Calculated properties

Calculations on lithium iodide (LiI) in P6₃/mmc, no. 194 with the RPA on formation and cohesion (on r²SCAN's orbitals) yield an energy of formation from the elements within the RPA of -1.41 eV/atom and a RPA atomization energy per atom of 2.72 eV/atom. Experimentally, LiI (Fm-3m) has a formation enthalpy of -270.08 kJ/mol (single crystal, 298.15 K, solution calorimetry) and a cohesive energy of 128 kcal/mol.
Calculations on Be3Al2C3 in P3m1 with the RPA on formation and cohesion (on r²SCAN's orbitals) yield an energy of formation from the elements within the RPA of -0.28 eV/atom and a RPA atomization energy per atom of 4.94 eV/atom.
With the RPA on formation and cohesion (on r²SCAN's orbitals), we obtain for CoAl2 in Pnma (remark: from ferromagnetic hcp Co) an energy of formation from the elements within the RPA of -0.36 eV/atom.
With the RPA on formation and cohesion (on r²SCAN's orbitals), we obtain for Rb₂KZrSeClF₄ in I4mm, no. 107 (remark: from hcp Zr) an energy of formation from the elements within the RPA of -2.89 eV/atom.
With the RPA on formation and cohesion (on r²SCAN's orbitals), we obtain for TiCr2 in Fd-3m (remark: from hcp Ti) an energy of formation from the elements within the RPA of -0.10 eV/atom.
Calculations on SiB₂CS₂ in P3m1, no. 156 with the RPA on formation and cohesion (on r²SCAN's orbitals) yield an energy of formation from the elements within the RPA of -0.46 eV/atom and a RPA atomization energy per atom of 5.16 eV/atom.
Calculations on MgIBr in P3m1, no. 156 with the RPA on formation and cohesion (on r²SCAN's orbitals) yield an energy of formation from the elements within the RPA of -1.51 eV/atom and a RPA atomization energy per atom of 2.75 eV/atom.